DFT results

freestanding (001)-oriented antipolar Pbca ZrO2 thin film with a thickness of 6 cation layers, indexed on a 10.1 × 5.3 × 5.1 Å cell, at +3% biaxial strain, bare by r²SCAN+rVV10 (remark: not checked against measurements; the k-mesh can miss a band edge) => electron affinity E_vac − EC (bulk EC, avg. of both faces) 4.00 eV
unsupported 6-cation-layer HfO2 (100) slab cleaved from the monoclinic P21/c phase, with 2 × (O replaced by 2 F) on each face per 27 Å² cell by one-shot HSE06 on r²SCAN+rVV10 orbitals and geometries (remark: not checked against measurements; the k-mesh can miss a band edge) => electron affinity E_vac − EC (bulk EC, avg. of both faces) 2.53 eV
T-phase (P42/nmc) Hf0.5Zr0.5O2 (101) film with 5 layers of metal ions and vacuum on both sides, indexed on a 3.6 × 3.6 × 5.2 Å cell, Hf and Zr in alternate planes, 1×2 cell, bare by r²SCAN+rVV10 (remark: not checked against measurements; the k-mesh can miss a band edge) => electron affinity (EA) from the bulk conduction band minimum, higher-vacuum-level face 2.78 eV, electron affinity from the bulk CBM at the surface with the lower vacuum level 2.74 eV